At the rev-vdW-DF2 level, a single Zn adatom on monolayer 1T-PtS2 (remark: the same calculation in r2SCAN+rVV10 missed its lab check on metal adatoms) shows an adsorption energy from the free atom (negative if bound) of -0.198 eV.
According to r2SCAN + T-matrix and Boltzmann transport, interstitial Cu in monoclinic HfO2 in P21/c (charge +1, no free-carrier scattering, averaged over directions) (remark: this method missed its lab check on dopants that give free carriers; the defect's scattering is probably a little low; the host's anharmonic force constants fit less well than usual) has a lattice thermal conductivity at 300 K (1e17 defects/cm³) of 13.0 W/(m K), a lattice thermal conductivity at 300 K (1e18 defects/cm³) of 13.0 W/(m K), a lattice thermal conductivity at 300 K (1e19 defects/cm³) of 12.8 W/(m K), a lattice thermal conductivity at 300 K (1e20 defects/cm³) of 11.3 W/(m K) and a lattice thermal conductivity at 300 K (1e21 defects/cm³) of 6.88 W/(m K).
At the r2SCAN ΔSCF on r2SCAN+rVV10 geometries level, a C atom (in C2H5Al; bonded to 2 H, C and Al) of reacted AlEt3 (split into C2H5Al (on Pd) and 2 × C2H5 (on Pd)) on bare Pd(111) slab (coverage 0.95 per nm²) (remark: its lab check passed, but had no case like this; other products may be lower) shows a core-level C 1s binding energy (from the Fermi level, calibrated to one measured line) of 283.44 eV.
According to rev-vdW-DF2, the reaction WO2Cl2(g) + 8/3 BH3(g) → W(s) + 2/3 BCl3(g) + 2 BH2OH(g) + H2(g) (remark: this method missed its lab check, putting depositions too far uphill) has an electronic reaction energy of -3.70 eV, a reaction free energy with each gas at 1 bar (200 °C) of -3.36 eV, a reaction free energy with each gas at 1 bar (300 °C) of -3.33 eV and a reaction free energy with each gas at 1 bar (400 °C) of -3.30 eV.
At the HSE06 ΔSCF level, an Al atom (bonded to 1 F at 1.74 Å and 4 O at 1.82 to 1.89 Å; bonded to the added F; 2.4 Å into the amorphous Al2O3 from the interface) at an As dangling bond (backed by two Ga and one In) with added F (charge 0; 0.3 Å into the amorphous Al2O3 from the interface) in a stack of Al<sub>2</sub>O<sub>3</sub> on (110) In<sub>0.5</sub>Ga<sub>0.5</sub>As (remark: atoms' shifts narrowly missed their lab check; one small model of the interface; the alloy is an ordered stand-in; the passivant doesn't stay bonded at the defect; the defect has rebonded away from its first site; the frozen core made Al's shifts 12% off in test molecules) shows a core-level Al 2p binding-energy shift (relative to the mean line inside the amorphous Al2O3 without the defect) of -0.62 eV.
At the transition-state theory on r2SCAN+rVV10 level, the reaction Mg-O + NH3 → Mg-NH2 + H-O of one molecule with one Mg-O bond in a-CaMgSi<sub>2</sub>O<sub>6</sub> (at one 2.19 Å bond picked as typical, with the attacked Mg bonded to 6 O, and the leaving O to 1 Si, 2 Mg and 1 Ca at angles of 93°, 113° and 138° to the bond) (remark: not checked against measurements; a learned potential made the glass; other bonds change too; may be several orders of magnitude too high; the search is unsure in glasses with a metal; includes the molecule's move from another atom, where it may react more easily; no tunnelling or back reaction) shows a log10 of the rate constant in s⁻¹ (once the molecule is beside the bond, 25 °C) of -18.1.
According to DFT-r2SCAN, an O atom (bonded to 2 In and 1 Zn; 2.89 Å from the defect) at an O vacancy holding two H (charge +2; as one H on metal and a hydroxyl; the missing O was bonded to 3 In; nearest metals In at 1.9 Å, In at 2.3 Å, In at 2.7 Å, Zn at 3.3 Å and Zn at 3.4 Å) in amorphous indium zinc oxide with an atomic In:Zn ratio of 1:1 (remark: such values missed their lab check; a learned potential made the glass; includes a lasting rearrangement of the glass) has a quadrupole coupling C_Q of ¹⁷O of 4.96 MHz and a field-gradient asymmetry η of 0.18.
According to r2SCAN on HSE06 geometries, Pd on Zr's site in monoclinic ZrO2 in P21/c (charge +1, spin 1/2, about C1 symmetry) (remark: a lower, rearranged state exists) has a net spin on all the O atoms of 0.92 electrons, a net spin on all the Pd atoms of 0.10 electrons and a net spin on all the Zr atoms of -0.03 electrons.
At the G0W0@ωB97X-D3(BJ)//ωB97X-D3(BJ) level, gaseous Zn(NHMe) (name: (methylamido)zinc) (remark: not checked against measurements) shows a binding energy of occupied level 1 (counted from the highest, with levels of like energy grouped) of 7.8 eV, a binding energy of occupied level 2 (counted from the highest, with levels of like energy grouped) of 8.3 eV, a binding energy of occupied level 3 (counted from the highest, with levels of like energy grouped) of 8.7 eV, a binding energy of occupied level 4 (counted from the highest, with levels of like energy grouped) of 11.4 eV, a binding energy of occupied level 5 (counted from the highest, with levels of like energy grouped) of 11.9 eV and a binding energy of occupied level 6 (counted from the highest, with levels of like energy grouped) of 13.8 eV.
According to DFT-r2SCAN, Ta on C's site in 4H-SiC in P63mc (4H polytype, quasi-cubic (k) C site, charge +2, 1 unpaired electron, Ta relaxed off the site) has a displacement of Ta from the lattice site of 0.94 Å.
According to DFT-r2SCAN, a pair made of H at an interstitial site and substitutional Hf on the Al site (H<sub>i</sub>–Hf<sub>Al</sub>) in wurtzite aluminum nitride in P6<sub>3</sub>mc (charge 0, Cs symmetry, local vibrational mode: the highest of 3, mainly a stretch of Hf-H) has an isotope shift of the harmonic wavenumber (D in place of the defect's H) of -542.2 cm-1 and a harmonic H/D wavenumber ratio (D in place of the defect's H) of 1.403.
At the DFT-PBEsol level, antipolar Pbca-Hf<sub>0.5</sub>Zr<sub>0.5</sub>O<sub>2</sub> with 18.8% of the host cations replaced by holmium and 4.69% of the oxygen sites left vacant to compensate (stress-free, one quasi-random Hf13Zr13Ho6O61 cell) (remark: not checked against measurements; the polar phase is strongly distorted; a more distorted form of the stress-free polar phase is lower; the antipolar phase is strongly distorted; a more distorted form of the stress-free antipolar phase is lower) shows an energy relative to the polar Pca21 phase of -17.1 meV per formula unit.
At the HSE06 on r2SCAN geometries level, a Ga atom (neighbours O at 1.87, 1.91, 1.98 and 2.00 Å; H at 1.68 Å; nearest metal Ga at 2.88 Å; 1.68 Å from the defect) at an O vacancy holding one H (charge +1; as H on metal; the missing O was bonded to 2 Ga and 1 Zn; nearest metals Ga at 1.7 Å, Zn at 1.8 Å, Ga at 3.0 Å, Zn at 3.3 Å and Ga at 3.5 Å) in amorphous gallium zinc oxide with an atomic Ga:Zn ratio of 2:1 (remark: such values missed their lab check; a learned potential made the glass) shows a quadrupole coupling C_Q of ⁷¹Ga of -8.5 MHz and a field-gradient asymmetry η of 0.72.
According to RPBE//rev-vdW-DF2, adsorbed WO<sub>2</sub>Cl<sub>2</sub> on tetragonal WSi<sub>2</sub>(112) (Si termination, 18.5 W/nm² preadsorbed) (1.24 nm² cell) (remark: the same calculation in rev-vdW-DF2 missed its lab check on clean surfaces; the surface itself rearranges; an adsorbed state may be short-lived; it may split as it lands; the layer is metastable) has an adsorption energy (negative if bound) of -6.25 eV.
At the CCSD(T)//ωB97X-D3(BJ) level, the gas-phase ion-pair formation e⁻ + BMe2(CH2SiMe3) → BMe2⁺ + CH2SiMe3⁻ + e⁻ (remark: not checked against measurements) shows a thermochemical threshold energy at 0 K of 9.66 eV.
According to DFT-r2SCAN, a pair made of substitutional Zr on the Al site and substitutional Ge on the Al site (Zr<sub>Al</sub>–Ge<sub>Al</sub>) in corundum (alumina) (charge 0) has a Bader charge of O (mean over 3 atoms 1.9 Å from the defect's centre) of -1.54 e, a Bader charge of O (mean over 3 atoms 2.6 Å from the defect's centre) of -1.55 e, a Bader charge of Al (mean over 2 atoms 2.9 Å from the defect's centre) of 2.52 e, a Bader charge of O (mean over 3 atoms 3.0 Å from the defect's centre) of -1.60 e and a Bader charge of Al (mean over 3 atoms 3.1 Å from the defect's centre) of 2.52 e.
At the r2SCAN+rVV10 level, a C atom (bonded to O and Co; one of 2 alike) of intact adsorbed dicobalt hexacarbonyl tert-butylacetylene on bare (001) surface of C54-TiSi<sub>2</sub> (coverage 0.64 per nm²) (remark: the thin slab distorts; the surface is metastable, as it has a lower form; partly dissociated, with a bond stretched by over 18%) shows a bond length C-O of 1.14 Å, a bond length C-Co of 1.76 Å and a height above the adsorbate-free surface's top heavy atom of 3.5 Å.
At the r2SCAN+rVV10//rev-vdW-DF2 level, the reaction AlI3* → AlI2* + I* on Al-terminated Al3Ti(110) precovered with 15.0 F per nm² (1.4 nm² cell) (remark: the same calculation in rev-vdW-DF2 missed its lab check on clean surfaces' barriers; the layer has a lower arrangement that the search missed; the surface itself rearranges; the layer rearranges into a higher form than its reference, and a lower one may exist; may include a further rebuilding of the surface; only an estimate, as no saddle converged; it binds differently on the clean surface) shows an energy of the transition state less that on the clean surface, both relative to the gas of 2.49 eV.
At the DFT-HSE06 level, K on Sc's site in ScAl7N8 in Cm (an ordered alloy) shows an emission width at 300 K (electron capture at charge -1) of 0.63 eV.
At the B3LYP-D4/C-PCM level, the second transition state in the aqueous cleavage of the Si-N bond of Si(OH)3-NHSiH3 (a cluster model of silicon nitride) by OH⁻ (no further explicit waters, etchant at 1 mol/L, associative path; at this point: Si-N breaks and H transfer) shows a Si-N distance (bond to the leaving group) of 2.483 Å and a magnitude of the imaginary frequency of 219 cm-1.
According to HSE06 on r2SCAN geometries, a Ga atom (bonded to 4 O at 1.80 to 1.86 Å) in amorphous In-Ga-Zn oxide (In:Ga:Zn = 1:2:1) (defect-free, quenched sample 8) (remark: such values missed their lab check; a learned potential made the glass) has a quadrupole coupling C_Q of ⁷¹Ga of -14.8 MHz.
According to HSE06+D3(BJ), an O vacancy near the interface of a-Al<sub>2</sub>O<sub>3</sub> on ML MoS<sub>2</sub> (1.5 Å into the amorphous Al2O3 from interface 1, at a site bonded to 3 Al) (remark: one site in one model; one charge is only metastable; includes a wider rearrangement of the stack; not converged with the cell's size; a charge may be bound only by the small cell; a lower structure may be missing; this method missed its lab check; includes rebonding) has a vertical level above valence band of monolayer MoS2 (charge +1 to +2) of 1.24 eV, a relaxation energy after the vertical transition (charge +1 to +2) of 2.25 eV and a mass-weighted displacement ΔQ between the charge states (+2/+1) of 10.4 amu^½ Å.
According to r2SCAN+rVV10, P42/nmc-phase Hf<sub>0.5</sub>Zr<sub>0.5</sub>O<sub>2</sub> whose cation sites are 12.5% Pr and whose O sites are 3.12% vacant, the vacancies compensating the dopant (stress-free, one quasi-random Hf14Zr14Pr4O62 cell) (remark: not checked against measurements; the tetragonal cell is distorted, and is tetragonal only on average) has a Hill bulk modulus of 203 GPa and a Hill shear modulus of 56 GPa.
According to PBEsol on r2SCAN geometries, W diffusing by the vacancy mechanism in HfB<sub>2</sub> (hafnium diboride) in P6/mmm (on Hf's site, paired with a vacancy of Hf, rich limits set by the pure elements or spontaneous vacancies, ignoring other compounds) (remark: the same calculation in r2SCAN missed its lab check; may not be converged with the cell's size; a lower path may be missing; diffusion in real samples may be far faster) has an activation energy of diffusion with equilibrium vacancies (Hf-rich) of 11.75 eV and an activation energy of diffusion with equilibrium vacancies (B-rich) of 8.52 eV.